{"compound": "NiAuSn3", "space_group": "P21/c", "system": "(001) surface, 8.4 Å film", "method": "LDA", "density of electronic states g(E) within roughly 0.2 eV on either side of the Fermi level [states/eV per atom]": 0.372}
{"compound": "HfIrMoZr", "space_group": "F-43m, no. 216", "system": "(110) surface, thickness t = 6.9 Å", "method": "TASK", "density of electronic states g(E) within roughly 0.2 eV on either side of the Fermi level [states/eV per atom]": 1.012}
{"compound": "Ge2LaRh", "space_group": "Cmcm, no. 63", "system": "(001) surface, thickness t = 4.3 Å", "method": "vdW-DF2", "density of electronic states g(E) within roughly 0.2 eV on either side of the Fermi level [states/eV per atom]": 0.887}
{"compound": "AsN2S2Y6", "space_group": "C2/m, no. 12", "system": "(110) surface, thickness t = 5.3 Å", "method": "PBEsol", "density of electronic states g(E) within roughly 0.2 eV on either side of the Fermi level [states/eV per atom]": 0.942}
{"compound": "MgPt2SrZn", "space_group": "I-4m2, no. 119", "system": "(100) surface, thickness t = 8.3 Å", "method": "rMS-RPBEl", "density of electronic states g(E) within roughly 0.2 eV on either side of the Fermi level [states/eV per atom]": 0.501}
{"compound": "La8Ag2Al", "space_group": "C2/m", "system": "(010) surface, 7.7 Å film", "method": "HISS", "remark": "doubtful: the cells may differ in a second way, such as a distortion that only some of them made, so their differences needn't come from the stated change", "density of electronic states g(E) within roughly 0.2 eV on either side of the Fermi level [states/eV per atom]": 1.004}
{"compound": "Ru5Si4Ta", "space_group": "P4/mmm, no. 123", "method": "r2SCAN+rVV10+SOC", "remark": "doubtful", "density of electronic states g(E) within roughly 0.2 eV on either side of the Fermi level [states/eV per atom]": 0.305}
{"compound": "ZrPt6Zn5", "space_group": "Cmmm", "system": "(010) surface, 12.0 Å film", "method": "r2SCAN+SOC", "density of electronic states g(E) within roughly 0.2 eV on either side of the Fermi level [states/eV per atom]": 0.496}
{"compound": "AgIn4La5", "space_group": "P4/mmm, no. 123", "system": "(110) surface, thickness t = 10.4 Å", "method": "r2SCAN", "density of electronic states g(E) within roughly 0.2 eV on either side of the Fermi level [states/eV per atom]": 0.861}
{"compound": "CuInPd4", "space_group": "C2/m, no. 12", "system": "(100) surface, thickness t = 12.5 Å", "method": "LDA", "density of electronic states g(E) within roughly 0.2 eV on either side of the Fermi level [states/eV per atom]": 0.535}
{"compound": "RhSn4", "space_group": "Ccce, no. 68", "system": "(010) surface, thickness t = 11.5 Å", "method": "PBEsol", "density of electronic states g(E) within roughly 0.2 eV on either side of the Fermi level [states/eV per atom]": 0.526}
{"compound": "Ti6NO2", "space_group": "P-31m", "system": "(11-20) surface, 5.1 Å film", "method": "HSE06", "density of electronic states g(E) within roughly 0.2 eV on either side of the Fermi level [states/eV per atom]": 0.719}